Calculated properties

- Ti₁₂CuNi₃ (I4/mmm, no. 139): hybrid DFT (HSE06) (remark: doubtful: it includes the strain energy of another functional's geometry) mixing enthalpy with respect to P4/mmm Ti₃Cu and P4/mmm Ti₃Ni 13.62 meV per atom